Al$_{6}$Sb$_{2}$PAs$_{3}$ [Cm] by PBE0 (remark: doubtful: it includes the strain energy of another functional's geometry) => mixing energy relative to Al$_{2}$PAs and Al$_{2}$SbAs in the R3m structure 0.582 meV per atom